First-principles data

Compound  Symmetry  System  Theory  Remark  Result  experiment
Sc₃HfAl₈  P3m1  -  r²SCAN+SOC  -  cell volume per atom 17.7 Å^3/atom  -
SrAgAsO₄  Cmcm  -  hybrid DFT (HSE06)  -  density ρ 5.168 g/cc; nearest-neighbor distance averaged over all atoms 1.894 Å; length of lattice vector a 6.125 Å; b lattice parameter 9.711 Å; c 7.225 Å; mean distance between the strontium site and the 6 closest atoms 2.504 Å  -
MgCd₂Se₃  P-3m1  -  PET-OMAD-S (machine-learned potential)  -  B0 67 GPa  -
gamma-CsPbI₃  -  uniaxially strained by -2.4% along [100]  DFT (r2SCAN)  without LO-TO splitting  maximum zone-center phonon frequency (no LO-TO splitting) 116 1/cm  -
rhombohedral perovskite KNbO₃  -  +3% shear deformation between [11-20] and [1-100]  r²SCAN+D3(BJ)-ATM  -  wavenumber of the lowest-lying optical phonon at the Brillouin zone centre (negative if imaginary) 165.2 1/cm; orientationally averaged electronic relative permittivity εr,∞ 4.939; zero-frequency electronic refractive index (directional average) 2.222  unstrained KNbO3 (Amm2): electronic permittivity 4.69, refractive index 2.3
ordered MgS₀.₅Se₀.₅  I-42d  -  MN15  -  theoretical smallest valence-to-conduction band gap at the same k-point 5.169 eV  -
Na₂AgSn  F-43m  -  DFT (PBEsol)  -  cell volume per atom 21.7 Å^3/atom  -
Sc₂PtAg  P4/mmm  lattice fixed to that of Sc₂NiAg  hybrid DFT (HSE06)  -  N(E) within ~0.2 eV of EF 0.496 states/eV per atom; Fermi velocity averaged over the Fermi surface 6.815 10⁵ m/s  -